First-principles data

formula; symmetry; system; theory; remark; result
cubic Y2O3; Ia-3; interstitial H next to interstitial H, charge +1, spin 1/2, about C1 symmetry, nucleus: Y with 6 O at 2.28 to 2.30 Å and 1 H at 2.44 Å, 2.44 Å from the atom with the most spin; PBEsol on HSE06 geometries; "this charge is never the stable one; the isotropic part lacks core polarization"; "isotropic hyperfine constant a of yttrium-89 6.47 MHz; ⁸⁹Y dipolar hyperfine coupling constant T (A∥ = A_iso + 2T) -0.19 MHz"
monoclinic HfO2; P21/c; In on Hf's site next to interstitial Cu, in its lowest form at each charge; r²SCAN; not checked against measurements; "relaxation volume for q = +2, EF at the VBM 9.4 Å³; relaxation volume ΔV_rel of the +2 charge state, Fermi energy at the conduction band edge 11.1 Å³; change in formation energy per unit tensile biaxial strain in the (001) plane for charge state +2 with the Fermi level at the valence band maximum -166 meV/%; strain derivative of the defect formation energy under uniaxial tension along [100], charge state +2, Fermi level at the VBM -67 meV/%"